DFT results

HSE06 run on H_i near the interfaces of the ZrO2/SiO2/Si(001) stack, 1.0 Å into amorphous ZrO2 from interface 3 (the second SiO2/ZrO2 interface), bonded to 1 O at charge +1 and to 2 Zr at charge -1 (remark: one site in one model; one charge is only metastable; the H stays a proton, with its electrons on the stack's own atoms; not converged with the cell's size; its depth differs with its charge; this method missed its lab check; includes rebonding) finished: mass-weighted structural difference between the equilibrium geometries in charge states 0 and -1 = 8.7 amu^½ Å
DD-r²SCAN run on low quartz (silicon dioxide), (F(O)–C(O)) defect complex, net magnetization 1 μB (q = +2), 0 μB (q = +1), metastable geometry for q = +1 (remark: one charge is never the lowest (negative U); a lower electronic state was found; the pair isn't bound at some charges) finished: generalised configuration coordinate offset ΔQ between the +2 and +1 charge states = 9.14 amu^½ Å, maximum atomic displacement between charge states +2 and +1 = 1.09 Å
HISS run on 4H-silicon carbide, (C(i)–S(C)) defect complex, at the h site of C, total magnetic moment 0 μ_B for q = +2 and 1 μ_B for q = +1 (remark: it has rearranged away from the named sites; the pair isn't bound at some charges) finished: generalised configuration coordinate offset ΔQ between the +2 and +1 charge states = 3.55 amu^½ Å, maximum atomic displacement between charge states +2 and +1 = 0.43 Å
HSE06 run on oxygen interstitial close to the amorphous Al2O3/amorphous In3GaZn2O8 interface, 3.6 Å into the amorphous Al2O3 from interface 1, bonded to 1 Al + 1 In + 1 O at charge +1, bonded to 3 Al at charge -2 (remark: one site in one model; a metastable level; not converged with the cell's size; this method missed its lab check; includes rebonding) finished: mass-weighted structural difference between the equilibrium geometries in charge states 0 and -1 = 8.2 amu^½ Å
HSE06 run on monoclinic hafnia (P2_1/c), (H(i)–Mg(Hf)) defect complex, net spin moment: 0 μB for charge +1, 1 μB for charge 0 (remark: one charge is never the lowest (negative U)) finished: generalised configuration coordinate offset ΔQ between the +1 and 0 charge states = 4.12 amu^½ Å, maximum atomic displacement between charge states +1 and 0 = 0.65 Å
HSE06 run on θ-aluminum oxide, N(O), O site surrounded by 3 Al atoms averaging 1.83 Å away, m_tot(q = +2) = 1 μB, m_tot(q = +1) = 0 μB, q = +1 not in its ground-state configuration finished: generalised configuration coordinate offset ΔQ between the +2 and +1 charge states = 2.76 amu^½ Å, maximum atomic displacement between charge states +2 and +1 = 0.40 Å
r2SCAN run on wurtzite beryllia, V(Be), net spin moment: 1 μB for charge -1, 0 μB for charge -2 finished: generalised configuration coordinate offset ΔQ between the -1 and -2 charge states = 0.51 amu^½ Å, maximum atomic displacement between charge states -1 and -2 = 0.04 Å
DD-r²SCAN run on β-Si3N4 (P63/m), Mg on Si's site next to Ti on Si's site, net spin 0 μB at charge 0 and 1 μB at charge -1, in a metastable form at charge -1 finished: generalised configuration coordinate offset ΔQ between the 0 and -1 charge states = 3.57 amu^½ Å, maximum atomic displacement between charge states 0 and -1 = 0.64 Å
HSE06 run on cubic diamond (carbon), Rh(C), net spin moment: 1 μB for charge 0, 0 μB for charge -1 (remark: the spin is unsure) finished: generalised configuration coordinate offset ΔQ between the 0 and -1 charge states = 2.23 amu^½ Å, maximum atomic displacement between charge states 0 and -1 = 0.19 Å
HISS run on HfZrO4 (Pc), S on O's site, on the O site with 2 Hf + 1 Zr neighbours at a mean 2.11 Å, net spin 1 μB at charge +3 and 0 μB at charge +2, in a metastable form at charge +2 (remark: one charge is never the lowest (negative U)) finished: generalised configuration coordinate offset ΔQ between the +3 and +2 charge states = 3.26 amu^½ Å, maximum atomic displacement between charge states +3 and +2 = 0.29 Å
HSE06 run on zinc-blende gallium(III) arsenide (F-43m), (V(As)–Be(Ga)) defect complex, net spin moment of 1 μB for the +1 charge state and 0 μB for the 0, metastable (not ground-state) structure at +1 and 0 (remark: one charge is never the lowest (negative U)) finished: generalised configuration coordinate offset ΔQ between the +1 and 0 charge states = 9.49 amu^½ Å, maximum atomic displacement between charge states +1 and 0 = 0.85 Å
HSE06 run on interface-adjacent H interstitial at the coherent Al0.5Ga0.5N/GaN(0001) heterointerface, 0.1 Å into the Al0.5Ga0.5N from interface 2, the N face, (000-1), of GaN against Al0.5Ga0.5N, bonded to 1 Ga + 1 N at charge +1, bonded to 2 Al + 1 Ga at charge -1 (remark: one site in one model; this method missed its lab check; includes rebonding) finished: mass-weighted structural difference between the equilibrium geometries in charge states +1 and -1 = 7.5 amu^½ Å
HSE06 run on zinc-blende GaSb (F-43m), Ti on Ga's site, net spin 1 μB at charge 0 and 2 μB at charge -1 finished: generalised configuration coordinate offset ΔQ between the 0 and -1 charge states = 1.50 amu^½ Å, maximum atomic displacement between charge states 0 and -1 = 0.04 Å
HSE06 run on an O vacancy near the interface of amorphous Al2O3 on ZnO(11-20), 5.5 Å into the ZnO from interface 1, at a site bonded to 4 Zn (remark: one site in one model; this method missed its lab check; includes rebonding) finished: mass-weighted structural difference between the equilibrium geometries in charge states +2 and 0 = 12.1 amu^½ Å
HSE06 run on Zn-on-Hf substitutional defect near the amorphous HfO2/amorphous InGa3Zn2O8 heterointerface, within a-HfO2, 2.5 Å beyond interface 2, first shell of 6 O (remark: one site in one model; a metastable level; includes a wider rearrangement of the stack; involves a charge at which the stack's own anions bond to each other; this method missed its lab check; includes rebonding) finished: mass-weighted structural difference between the equilibrium geometries in charge states +2 and +1 = 16.8 amu^½ Å
r2SCAN run on wurtzite gallium(III) nitride, (V(Ga)–Fe(Ga)) defect complex, net spin moment: 5 μB for charge -1, 6 μB for charge -2 (remark: may be a broken-symmetry spin state; the spin is unsure) finished: generalised configuration coordinate offset ΔQ between the -1 and -2 charge states = 1.07 amu^½ Å, maximum atomic displacement between charge states -1 and -2 = 0.07 Å
r2SCAN run on 2H-WSe2 (P63/mmc), Re on W's site, net spin 0 μB at charge +1 and 1 μB at charge 0 finished: generalised configuration coordinate offset ΔQ between the +1 and 0 charge states = 2.89 amu^½ Å, maximum atomic displacement between charge states +1 and 0 = 0.15 Å
HSE06 run on N-on-O substitutional defect near the amorphous HfO2/amorphous InGaZn4O7 heterointerface, within a-HfO2, 1.7 Å beyond interface 2, first shell of 3 Hf (remark: one site in one model; a metastable level; includes a wider rearrangement of the stack; not converged with the cell's size; its depth differs with its charge; this method missed its lab check; includes rebonding) finished: mass-weighted structural difference between the equilibrium geometries in charge states +2 and +1 = 23.8 amu^½ Å
HISS run on wurtzite aluminum nitride, N(i), net spin moment: 1 μB for charge +2, 2 μB for charge +1 finished: generalised configuration coordinate offset ΔQ between the +2 and +1 charge states = 2.68 amu^½ Å, maximum atomic displacement between charge states +2 and +1 = 0.36 Å
HISS run on rutile titania (P4_2/mnm), Au(Ti), net spin moment of 1 μB for the 0 charge state and 0 μB for the -1, metastable (not ground-state) structure at 0 and -1 (remark: one charge is never the lowest (negative U); depends on the cell's size; a lower state was found) finished: generalised configuration coordinate offset ΔQ between the 0 and -1 charge states = 1.38 amu^½ Å, maximum atomic displacement between charge states 0 and -1 = 0.15 Å
DD-r²SCAN run on tetragonal STO, V(Ti), net magnetization 1 μB (q = -1), 0 μB (q = -2), metastable geometry for q = -1 (remark: one charge is never the lowest (negative U); depends on the cell's size; may include a distortion of the host itself) finished: generalised configuration coordinate offset ΔQ between the -1 and -2 charge states = 3.25 amu^½ Å, maximum atomic displacement between charge states -1 and -2 = 0.24 Å
r2SCAN run on cubic MgO (magnesia) (Fm-3m), Pd(Mg), net spin moment: 1 μB for charge -1, 0 μB for charge -2 finished: generalised configuration coordinate offset ΔQ between the -1 and -2 charge states = 3.55 amu^½ Å, maximum atomic displacement between charge states -1 and -2 = 0.30 Å
HSE06 run on C_Si substitutional defect near the SiO2-on-4H-SiC polar-face interfaces (model 3), interface 2: SiO2 on C-face 4H-SiC(000-1), depth in SiC: 1.6 Å, nearest neighbors of site: 4 C (remark: one site in one model; one charge is only metastable; includes a wider rearrangement of the stack; this method missed its lab check; includes rebonding) finished: mass-weighted structural difference between the equilibrium geometries in charge states 0 and -2 = 9.9 amu^½ Å
r2SCAN run on monoclinic gallium(III) oxide, Nb(Ga), Ga site, CN = 6 (O), d_avg = 2.00 Å, M = 0 μB (q = +2), 1 μB (q = +1) finished: generalised configuration coordinate offset ΔQ between the +2 and +1 charge states = 1.83 amu^½ Å, maximum atomic displacement between charge states +2 and +1 = 0.12 Å
HISS run on cuprite copper(I) oxide, Mg(Cu), net spin moment: 0 μB for charge +1, 1 μB for charge 0 (remark: it has rearranged away from the named sites) finished: generalised configuration coordinate offset ΔQ between the +1 and 0 charge states = 3.29 amu^½ Å, maximum atomic displacement between charge states +1 and 0 = 0.18 Å
r2SCAN run on wurtzite zinc(II) oxide (P6_3mc), (V(Zn)–Ga(Zn)) defect complex, net spin moment: 2 μB for charge +1, 1 μB for charge 0 (remark: less sure for a partly filled level; one charge would lose its carrier to a band) finished: generalised configuration coordinate offset ΔQ between the +1 and 0 charge states = 0.55 amu^½ Å, maximum atomic displacement between charge states +1 and 0 = 0.02 Å
r2SCAN run on cubic yttria, vanadium replacing Y, Y site, CN = 6 (O), d_avg = 2.28 Å, M = 2 μB (q = 0), 3 μB (q = -1) finished: generalised configuration coordinate offset ΔQ between the 0 and -1 charge states = 1.80 amu^½ Å, maximum atomic displacement between charge states 0 and -1 = 0.18 Å
HSE06 run on zinc-blende Si0.5Ge0.5, (V(Si)–P(Ge)) defect complex, atomically ordered alloy, net magnetization 1 μB/cell (q = 0), 2 μB/cell (q = -1) (remark: the spin is unsure) finished: generalised configuration coordinate offset ΔQ between the 0 and -1 charge states = 4.02 amu^½ Å, maximum atomic displacement between charge states 0 and -1 = 0.24 Å
r2SCAN run on ZnTe (F-43m), Ge on Zn's site, net spin 0 μB at charge +2 and 1 μB at charge +1 finished: generalised configuration coordinate offset ΔQ between the +2 and +1 charge states = 3.12 amu^½ Å, maximum atomic displacement between charge states +2 and +1 = 0.11 Å
HISS run on m-zirconium dioxide, N(O), O site surrounded by 3 Zr atoms averaging 2.09 Å away, m_tot(q = +2) = 1 μB, m_tot(q = +1) = 0 μB, q = +2 not in its ground-state configuration (remark: one charge is never the lowest (negative U)) finished: generalised configuration coordinate offset ΔQ between the +2 and +1 charge states = 2.17 amu^½ Å, maximum atomic displacement between charge states +2 and +1 = 0.18 Å
HSE06 run on H at an interstitial site near the interface between HfO2/SiO2 and strained Si0.5Ge0.5(001) (in-plane lattice parameter of Si), depth 1.3 Å into a-SiO2 above interface 1, the upper Si0.5Ge0.5(001) face, Si coordination 1 at charge +1 and 1 at charge -1 (remark: one site in one model; one charge is only metastable; its rebonding leaves an atom further out short of a bond; not converged with the cell's size; this method missed its lab check; includes rebonding) finished: mass-weighted structural difference between the equilibrium geometries in charge states +1 and -1 = 18.7 amu^½ Å
HSE06 run on As on In's site near the interface of HfO2 on In-terminated InAs(001), 3.5 Å into the InAs from interface 2, the lower cation-terminated (001) face of InAs against HfO2, at a site bonded to 4 As (remark: one site in one model; one charge is only metastable; this method missed its lab check; includes rebonding) finished: mass-weighted structural difference between the equilibrium geometries in charge states +2 and 0 = 22.3 amu^½ Å